First-principles data

According to hybrid DFT (HSE06), 8H-ZnS (P63mc) has a calculated smallest direct gap of 3.393 eV. As measured, it has a band gap of 3.83 eV (8H).

At the DSH level, wurtzite cadmium sulphide shows a calculated smallest direct gap of 2.586 eV. Experiment gives it a band gap of 2.42 eV (hexagonal).

According to HSE12, Sn$_{3}$Ge$_{2}$SiN$_{8}$ (R3m) (at 1.5 GPa) has a calculated smallest direct gap of 2.401 eV.

At the hybrid DFT (HSE06) level, AgBiSF$_{2}$ (Cmcm) shows a calculated smallest direct gap of 3.698 eV.